DFT results

formula  system  method  remark  result
5-layer stack of BN in Ab Ca Ab Ba Ab stacking  sites labeled bottom to top, uppercase for anions and lowercase for cations  DFT (LDA)  not checked against measurements  interlayer gap d between layers 1 and 2 from the bottom, measured between facing atomic planes 3.223 angstrom; interlayer gap d between layers 2 and 3 from the bottom, measured between facing atomic planes 3.229 angstrom; interlayer gap d between layers 3 and 4 from the bottom, measured between facing atomic planes 3.253 angstrom; interlayer gap d between layers 4 and 5 from the bottom, measured between facing atomic planes 3.246 angstrom
TaBr5* + SiI3* → TaBr4* + SiBrI3* on TaSi2(10-12) (Si termination)  -  optB88-vdW//rev-vdW-DF2  the same calculation in rev-vdW-DF2 missed its lab check; the barrier may be far too high, as the path may not begin at the reactant's lowest pose; only an estimate, as no saddle converged  activation energy relative to the separately adsorbed reactants 1.05 eV